Within DD-RSH-CAM, molybdenum on the zirconium site in zircon (ZrSiO4) is found to have a distance from the Mo atom to its nearest neighbour, O (charge +2) of 1.98 Å, a displacement of the Mo atom from the lattice site (charge +2) of 0.00 Å, a distance from the Mo atom to its nearest neighbour, O (charge +1) of 2.07 Å, a displacement of the Mo atom from the lattice site (charge +1) of 0.00 Å, a distance from the Mo atom to its nearest neighbour, O (charge 0) of 2.04 Å and a displacement of the Mo atom from the lattice site (charge 0) of 0.19 Å.